First-principles data

amorphous SiO2 with one OH group to six Si (modelled as Si36O75H6), reaction Si-OH + HCl → Si-Cl + H2O of one molecule with one Si-OH bond, at one 1.62 Å bond picked as typical, with the attacked Si bonded to 4 O, and the leaving O to 1 H and 1 Si at an angle of 115° to the bond by rev-vdW-DF2 on r2SCAN+rVV10 geometries (remark: not checked against measurements; the glass is a bond-switching model) → energy of the molecule beside the bond before it reacts (relative to the free gas and the empty glass) -0.13 eV
calcium- and zirconium-codoped wurtzite AlN, with 8.33% and 8.33% of cation sites occupied, respectively, single-domain (0001) epitaxial film, +1% biaxial strain, alloy modeled by one Al40Ca4Zr4N48 SQS by r2SCAN+rVV10 (remark: this method missed its lab check) → piezoelectric constant d33,f of a clamped film (along its normal) 7.43 pm/V